Interstitial H (charge 0; as H on metal; nearest metals Zn at 1.6 Å, Ga at 2.6 Å, Zn at 3.2 Å, Ga at 3.4 Å and In at 3.4 Å) in amorphous In-Ga-Zn oxide (In:Ga:Zn = 1:2:1) was studied in r2SCAN meta-GGA (remark: not checked against measurements; a learned potential made the glass; the structure isn't a minimum in HSE06; this form is never the stable one in HSE06), where its overall ESR hyperfine broadening from In, Ga and H nuclei (standard deviation σ) equals 13.9 mT, its square root of the second central moment of the full EPR spectrum due to In, Ga and H hyperfine interactions without the nucleus contributing most equals 2.2 mT and its spin-density participation ratio normalised to a cell of about 170 atoms equals 0.028.

An O vacancy holding one H (charge 0; as H on metal; the missing O was bonded to 3 Ga; nearest metals Ga at 1.8 Å, Ga at 1.9 Å, Ga at 2.1 Å, Ga at 3.1 Å and Ga at 3.3 Å) in Ga₂O₃ in the amorphous phase was studied in HSE06 on r2SCAN geometries (remark: not checked against measurements; a learned potential made the glass; this form is never the stable one in HSE06), where its overall ESR hyperfine broadening from In, Ga and H nuclei (standard deviation σ) equals 106.7 mT, its square root of the second central moment of the full EPR spectrum due to In, Ga and H hyperfine interactions without the nucleus contributing most equals 47.7 mT and its spin-density participation ratio normalised to a cell of about 180 atoms equals 0.039.

Within HSE06 on r2SCAN geometries, an O vacancy (charge +1; the missing O was bonded to 3 Ga; nearest metals Ga at 1.5 Å, Ga at 1.9 Å, Ga at 2.1 Å, Ga at 3.2 Å and Ga at 3.5 Å) in amorphous In-Ga oxide (In:Ga = 1:5) (remark: not checked against measurements; a learned potential made the glass; this form is never the stable one in HSE06) is found to have an overall ESR hyperfine broadening from In, Ga and H nuclei (standard deviation σ) of 89.2 mT, a square root of the second central moment of the full EPR spectrum due to In, Ga and H hyperfine interactions without the nucleus contributing most of 15.3 mT and a spin-density participation ratio normalised to a cell of about 180 atoms of 0.032.

Within HSE06 on r2SCAN geometries, an O vacancy (charge +1; the missing O was bonded to 2 In and 1 Ga; nearest metals Ga at 1.9 Å, In at 2.2 Å, In at 2.6 Å, In at 3.5 Å and In at 3.7 Å) in amorphous mixed oxide of indium, gallium and zinc in the atomic proportions 3:1:1 (remark: not checked against measurements; a learned potential made the glass; it may ionize in a larger cell; this form is never the stable one in HSE06) is found to have an overall ESR hyperfine broadening from In, Ga and H nuclei (standard deviation σ) of 113.2 mT, a square root of the second central moment of the full EPR spectrum due to In, Ga and H hyperfine interactions without the nucleus contributing most of 56.8 mT and a spin-density participation ratio normalised to a cell of about 170 atoms of 0.043.